## Ni<sub>2</sub>Co<sub>2</sub>GeSi<sub>3</sub> (space group Pm), ε<sub>biax</sub> = -3% in the (100) plane
GFN1-xTB (tight binding) results
energy difference ΔE with respect to the unstrained lattice: 8.994 meV/atom
half-trace of the in-plane stress tensor (compression negative): -3.965 GPa

## Ga<sub>2</sub>AlSbAs<sub>2</sub> (space group P3m1), (10-10) biaxial strain, ε<sub>∥</sub> = +3%, ε<sub>⊥</sub> = 0
DFT-HSE06 results
remark: doubtful: it includes the strain energy of another functional's geometry
energy difference ΔE with respect to the unstrained lattice: 22.09 meV/atom

## Ga<sub>3</sub>B<sub>3</sub>N<sub>5</sub>As (space group Cm), +0.8% strain applied along the [100] axis
SevenNet-l3i5+D3(BJ) (machine-learned potential) results
energy difference ΔE with respect to the unstrained lattice: 0.185 meV/atom
σ (uniaxial, tension positive): 0.662 GPa

## GaInN<sub>2</sub> (space group P3m1), +1.2% strain applied along the [1-100] axis
PET-MAD-S 1.6 (machine-learned potential) results
energy difference ΔE with respect to the unstrained lattice: 1.104 meV/atom
σ (uniaxial, tension positive): 2.304 GPa

## InGaAsBi (space group Pmm2), -1.2% biaxial strain in the (100) plane
PET-MAD-S 1.6 (machine-learned potential) results
energy difference ΔE with respect to the unstrained lattice: 2.541 meV/atom
half-trace of the in-plane stress tensor (compression negative): -1.095 GPa

## perovskite KZnF3 (space group Pm-3m), -1.5% uniaxial strain along [001]
DFT-PBE results
energy difference ΔE with respect to the unstrained lattice: 1.186 meV/atom
σ (uniaxial, tension positive): -1.500 GPa

## GeSi<sub>3</sub> (space group Cm), +1.5% strain applied along the [100] axis
Tersoff (force field) results
energy difference ΔE with respect to the unstrained lattice: 2.023 meV/atom
σ (uniaxial, tension positive): 2.112 GPa

## MnCu5 (space group P2/m), +0.75% uniaxial strain along [001]
MACE-MPA-0 (machine-learned potential) results
energy difference ΔE with respect to the unstrained lattice: 0.424 meV/atom
σ (uniaxial, tension positive): 1.456 GPa

## W<sub>5</sub>Ti<sub>2</sub> (space group Fmmm), +0.75% strain applied along the [001] axis
PET-MAD-S 1.6 (machine-learned potential) results
energy difference ΔE with respect to the unstrained lattice: 0.584 meV/atom
σ (uniaxial, tension positive): 1.571 GPa

## NbTiN<sub>2</sub> (space group C2/m), +1.6% strain applied along the [100] axis
PET-OMAD-S (machine-learned potential) results
energy difference ΔE with respect to the unstrained lattice: 2.261 meV/atom
σ (uniaxial, tension positive): 4.565 GPa

## Ga<sub>5</sub>PAs<sub>4</sub> (space group R3m), (0001) biaxial strain, ε<sub>∥</sub> = +1.5%, ε<sub>⊥</sub> = 0
PET-OMat-S (machine-learned potential) results
energy difference ΔE with respect to the unstrained lattice: 4.968 meV/atom
half-trace of the in-plane stress tensor (compression negative): 2.198 GPa

## ZnCdSSe (space group Pmm2), ε<sub>biax</sub> = -1% in the (010) plane
Stillinger-Weber (force field) results
energy difference ΔE with respect to the unstrained lattice: 2.069 meV/atom
half-trace of the in-plane stress tensor (compression negative): -1.400 GPa

## SiGe<sub>3</sub> (space group P3m1), ε<sub>biax</sub> = -1.5% in the (0001) plane
DFT (LDA) results
energy difference ΔE with respect to the unstrained lattice: 6.112 meV/atom
half-trace of the in-plane stress tensor (compression negative): -3.132 GPa

## AlGa (space group R-3m), ε<sub>biax</sub> = -2% in the (0001) plane
PET-OMAD-S (machine-learned potential) results
energy difference ΔE with respect to the unstrained lattice: 3.369 meV/atom
half-trace of the in-plane stress tensor (compression negative): -1.656 GPa

## Ni<sub>4</sub>GeSi<sub>3</sub> (space group R3), ε<sub>biax</sub> = -1.5% in the (10-10) plane
PET-OMat-S (machine-learned potential) results
energy difference ΔE with respect to the unstrained lattice: 2.892 meV/atom
half-trace of the in-plane stress tensor (compression negative): -2.640 GPa

## In2GaAlN4 (space group Pm), -2% uniaxial strain along [001]
PET-MAD-S 1.6 (machine-learned potential) results
energy difference ΔE with respect to the unstrained lattice: 3.432 meV/atom
σ (uniaxial, tension positive): -4.202 GPa